gaseous MoCp(CO)(NO)⁺ (doublet, cation of: carbonyl(cyclopentadienyl)(nitrosyl)molybdenum) was studied in B2GP-PLYP-D3(BJ)//ωB97X-D3(BJ) (remark: spin-contaminated), where its electronic energy of the quartet relative to the doublet equals 0.54 eV.
gaseous RuOF4⁻ (doublet, anion of: tetrafluorooxoruthenium) was studied in r²SCAN-D4//ωB97X-D3(BJ) (remark: a ground state's spin is unsure), where its electronic energy of the quartet relative to the doublet equals -0.13 eV.
gaseous MoO(acac) (name: (acetylacetonato)oxomolybdenum) was studied in B2GP-PLYP-D3(BJ)//ωB97X-D3(BJ) (remark: a ground state's spin is unsure), where its electronic energy of the quartet relative to the doublet equals 0.17 eV.
Within B2GP-PLYP-D3(BJ)//ωB97X-D3(BJ), gaseous Hf(EtCp)(NMe2)⁻ (doublet, anion of: (dimethylamido)(ethylcyclopentadienyl)hafnium) (remark: spin-contaminated) is found to have an electronic energy of the quartet relative to the doublet of 0.49 eV.